r2SCAN predicts that rhombohedral Cu6Cr3RhMo4O24 (space group #148) has a calculated density of 5.93 g cm⁻³, an energy above the convex hull of competing phases of 23 meV atom⁻¹ and a crystal binding energy relative to isolated atoms of 5.07 eV atom⁻¹. r2SCAN gives orthorhombic BaMn2NHTe2 (space group #44) a net magnetization of 0.00 Bohr magnetons per atom.